formula; space group; functional; reflectance (450 nm) [%]; reflectance (550 nm) [%]; reflectance (633 nm) [%]; reflectance (650 nm) [%]
Sc2Sb; I4/mmm; r²SCAN; 41; 34; 33; 33